## CuNdRh (No. 62)
DFT (r2SCAN) results
remark: 4f levels left out
calculated VBM–CBM gap: 0.0 eV

## BiZrO4 (P-1)
G0W0 from r2SCAN (with r2SCAN's spin-orbit coupling added) results
calculated minimum direct gap minus fundamental gap from G0W0 with spin-orbit coupling: 0.00 eV